Calculated properties

At the GFN1-xTB (tight binding) level, hexagonal Ti<sub>3</sub>Se<sub>4</sub> (space group P6<sub>3</sub>/m, #176) (remark: doubtful: it relaxed to a cell whose proportions differ from the given one's by over 8%) shows a density of states within about 0.4 eV of the Fermi level of 2.882 states/eV per atom.
According to HSE, a (110)-oriented film of SrMnZrN<sub>3</sub> (about 9 Å thick (on the ordered crystal's own axes), with Ba for the outermost Sr) has a largest spin moment on one atom of 2.482 μB.
At the HSE level, cubic LiI (110) (space group Fm-3m, #225) (10.5 Å film) shows a calculated band gap of 4.55 eV. When bulk LiI (rock salt, Fm-3m) is measured, the band gap is 6.1 eV (mostly low-temperature values).
At the DSH+SOC level, monoclinic Na<sub>3</sub>Mg<sub>2</sub>BiO<sub>6</sub> (space group C2/m, #12) shows a calculated gap between filled and empty levels of 5.173 eV.
At the LAK level, an isolated sheet of BiSb<sub>3</sub>Se<sub>4</sub>Te<sub>2</sub> shows an electron affinity of 4.56 eV.
According to HSE, a Co<sub>Pd</sub> center in orthorhombic LaPdCuSn<sub>2</sub> (space group Cmme, #67) (1 in 6) has a density of states within about 0.4 eV of the Fermi level of 0.352 states/eV per atom.
At the r²SCAN level, a V<sub>Hf</sub><sup>0</sup> center (site 2 of 2) in monoclinic Hf<sub>3</sub>GeO<sub>8</sub> (space group P2/m, #10) (24-atom cell) shows a mean outward shift of the defect site's first shell of neighbours of 0.174 Å and a largest shift of a host atom of 0.477 Å.
According to HSE, orthorhombic BiF<sub>2</sub>Cl (space group Cmcm, #63) has a calculated smallest direct gap of 4.667 eV.
According to TM, monoclinic PbO<sub>2</sub> (110) (space group C2/m, #12) (8.8 Å film) has an electron affinity of 6.31 eV.
According to GGA-PBEsol, orthorhombic CsLiCu<sub>2</sub>Br<sub>4</sub> (010) (space group I222, #23) (12.5 Å film) has an ionization energy of 5.37 eV.
According to r2SCAN+D3(BJ)-ATM, a Re<sub>Si</sub> center (4-fold site) in benitoite-type BaSi<sub>4</sub>O<sub>9</sub> (1 in 8) has a net spin moment of the cell of 1 μB and a largest spin moment on one atom of 0.512 μB.
At the GGA-PBEsol level, an As<sub>Ge</sub> center (site 2 of 3) in monoclinic Ti<sub>3</sub>Ta<sub>3</sub>Ge<sub>4</sub> (space group C2, #5) (1 in 12) shows a substitution energy of -0.16 eV.
According to BLYP, tetragonal Co<sub>8</sub>Al (100) (space group I4/mmm, #139) (11.1 Å film) (remark: doubtful: it includes the strain energy of another functional's geometry) has a surface energy of 2.28 J/m².
According to HSE, the (100) surface of MgZn4Se5 (space group I-4) (18.0 Å film) has an electron affinity of 4.30 eV.
According to HSE, orthorhombic Fe<sub>2</sub>C (010) (space group Pbcm, #57) (7.3 Å film) has a magnetic moment of 1.58 μB per atom.
At the mBEEF level, an As<sub>Si</sub> center in cubic SiN<sub>2</sub> (space group Pa-3, #205) (1 in 8) shows a substitution energy of 5.89 eV.
At the GGA-PBEsol level, the (11-20) surface of GdPtP (space group P-6m2) (4.1 Å film) shows a surface energy of 1.58 J/m².
At the HSE level, the (100) surface of Ba4SbTe2Br (space group I4/mmm) (13.8 Å film) shows a calculated band gap of 1.34 eV.
According to LDA, a (010) film of TiRh2 (about 12 Å thick) has a calculated band gap of 0.00 eV.
According to r²SCAN, BaSr2LaIn4 (space group I4/mmm) has a density of states within about 0.4 eV of the Fermi level of 0.574 states/eV per atom and an energy of mixing from Sr3LaIn4 and Ba3LaIn4 in the P4/mmm structure of 3.389 meV/atom.
At the r2SCAN-L level, monoclinic ZnSiP<sub>2</sub> (space group C2, #5) shows an electron effective mass of 0.40 electron masses. In experiments on ZnSiP2 (I-42d), the electron mass is 0.4 m_e (single crystal).
According to PET-MAD-S 1.6 (machine-learned potential), a Cd<sub>Au</sub> center in tetragonal CuAuO<sub>2</sub> (space group I4<sub>1</sub>22, #98) (1 in 8) has a substitution energy of -2.27 eV.
At the GGA-PBEsol level, orthorhombic PtAuAg<sub>2</sub> (space group Pmm2, #25) shows a density of states within about 0.4 eV of the Fermi level of 0.384 states/eV per atom.
At the GGA-PBEsol level, rhombohedral SrCa<sub>2</sub>Zn<sub>2</sub>Si<sub>2</sub> (11-20) (space group R-3m, #166) (10.4 Å film) shows a density of states within about 0.2 eV of the Fermi level of 0.628 states/eV per atom.
At the PET-OMAD-S (machine-learned potential) level, a K<sub>Ba</sub> center (7-fold site) in triclinic Ba<sub>3</sub>Zn<sub>3</sub>Ga (space group P-1, #2) (1 in 12) shows a substitution energy of 0.64 eV.
According to r2SCAN+SOC, orthorhombic ZnSiSbAs (space group I2<sub>1</sub>2<sub>1</sub>2<sub>1</sub>, #24) has an electron effective mass of 0.09 electron masses.
At the r²SCAN level, a V<sub>La</sub><sup>0</sup> center in tetragonal Mg<sub>2</sub>LaZn<sub>4</sub> (space group I4/mmm, #139) (28-atom cell) shows a density of states within about 0.4 eV of the Fermi level of 0.311 states/eV per atom.
At the r²SCAN level, orthorhombic VPd (110) (space group Pnma, #62) (9.8 Å film) (remark: doubtful) shows a magnetic moment of 0.62 μB per atom.
At the r²SCAN level, Ta substituting for Zr (6-fold site) in Zr4C3P (space group P63/mmc) (1 in 24) shows a lattice constant a of 3.396 Å, a lattice constant c of 22.92 Å, a mean distance from the doped site to its 6 nearest neighbours of 2.325 Å and a change in volume per atom of -0.781 %.
According to r2SCAN+rVV10, Mo substituting for Nb in NbOBrI2 (space group C2/m) (1 in 6) has a lattice constant a of 14.06 Å, a lattice constant b of 3.830 Å, a lattice constant c of 12.14 Å, a mean distance from the doped site to its 2 nearest neighbours of 1.879 Å and a change in volume per atom of -0.510 %.
According to r2SCAN+D3(BJ), a neutral Zr vacancy (site 4 of 4) in Zr8Ga4CN3 (space group P-3m1) (48-atom cell) has a density of states within about 0.4 eV of the Fermi level of 0.343 states/eV per atom.
At the SevenNet-0 (machine-learned potential) level, tetragonal TaCo<sub>2</sub>Ni (space group I-4m2, #119) shows an elastic constant C44 of 71.71 GPa, a Poisson's ratio (Hill average) of 0.392, a longitudinal speed of sound in a polycrystal of 4.779 km/s, a transverse speed of sound in a polycrystal of 2.011 km/s and an elastic Debye temperature of 294.0 K.